Calculated properties

When BiMn₂ (P4/nmm) is calculated with TASK (remark: not the ground state), the density of states within about 0.2 eV of the Fermi energy is 0.616 states/eV per atom, the DOS spin polarization near EF is -50.76 % and the maximum atom-resolved spin moment is 4.267 Bohr magnetons.
We ran PET-OMAD-S (machine-learned potential) on B₂PSb (R3m) (remark: without LO-TO splitting) and found that its ω_max(Γ) is 769 cm⁻¹.
We ran N12 on Fr2NaGaCl6 (Fm-3m) and found that its effective mass of electrons is 0.49 m₀.
We ran PET-OMAD-S (machine-learned potential) on Ga5P2As2Sb (R3m) (-0.5% biaxial strain in the (10-10) plane) and found that its elastic strain energy is 0.469 meV per atom and its average in-plane stress (σxx + σyy)/2 (tensile > 0) is -0.661 GPa.
We ran PBEsol+DMFT on TiSe (Pnma) and found that its largest paramagnetic-state d-shell local moment at long times is 0.243 Bohr magnetons, its max. instantaneous d moment is 1.636 Bohr magnetons and its quasiparticle mass enhancement is 1.350.
We ran DFT-PBEsol on WTi₃N₂ (Imm2) and found that its E_form is -1.2 eV per atom.
We ran DFT-HSE06 on SrMg2InSn (I4mm) (+1.8% shear strain between [110] and [001]) and found that its density of states within about 0.2 eV of the Fermi energy is 0.219 states/eV per atom, its elastic strain energy is 0.977 meV per atom and its shear stress is 0.615 GPa.
When Na₄Cs₄PoTe₃ (I4mm) is calculated with r2SCAN+SOC (remark: doubtful: it includes the strain energy of another functional's geometry), the mixing enthalpy with respect to P4/nmm CsNaPo and P4/nmm CsNaTe is 1.606 meV per atom.